DFT results

formula & system & method & remark & result \\
\hline
N in place of O with additional H near the interface of amorphous SiO$_{2}$ atop amorphous InGaZnO$_{4}$ in model 2 & 6.4 Å from interface 1 on the amorphous InGaZnO$_{4}$ side & HISS & one site in one model; a metastable level in HSE06; the glass itself may hold the carrier; the same calculation in HSE06 missed its lab check & +2/+1 trap level above the valence band edge of amorphous InGaZnO$_{4}$ 0.91 eV \\
amorphous mixed oxide of indium, gallium and zinc in the atomic proportions 2:3:1 & Ga atom (bonded to 5 O; 3.73 Å from the defect) at interstitial H (charge -1; as a hydroxyl; nearest metals Ga at 2.3 Å, In at 2.7 Å, In at 2.8 Å, In at 3.1 Å and Ga at 3.2 Å) & HSE06 on r2SCAN geometries & such values missed their lab check; a learned potential made the glass; it may ionize in a larger cell; metals trap two of the electrons, and in HSE06 such forms are almost never as stable as charge +1 & gallium-71 quadrupolar coupling C_Q -5.7 MHz \\
amorphous Al$_{2}$O$_{3}$ surface with 7.2 OH groups per nm² & band of the bend of OH bonded to Al and Hf (one mode per cell) at the reacting site after the step O-H* + HfCl4 → O-HfCl3* + HCl, A$_{cell}$ = 1.1 nm² & GGA-PBEsol & not checked against measurements; one small patch, and a learned potential made the glass; other bonds also changed, which the equation doesn't show; the product may have lower forms; rough, from few k-points & per-cell infrared absorption intensity summed over x and y in the surface plane 340 km/mol \\
non-crystalline Ga-Zn oxide of metal composition Ga:Zn = 2:1 & Ga atom (neighbours O at 1.95, 1.95, 1.96 and 1.99 Å; H at 1.69 Å; nearest metal Ga at 2.67 Å; 1.69 Å from the defect) at an O vacancy with one H 2.0 Å away (charge -1; as H on metal; the missing O was bonded to 2 Ga and 2 Zn; the metals nearest to the vacant site are Ga at 1.5 Å, Zn at 1.6 Å, Ga at 2.0 Å, Zn at 2.7 Å and Zn at 2.8 Å) & HSE06 on r2SCAN geometries & such values missed their lab check; a learned potential made the glass; metals trap two of the electrons & gallium-71 quadrupolar coupling C_Q 18.4 MHz; EFG asymmetry parameter η 0.42 \\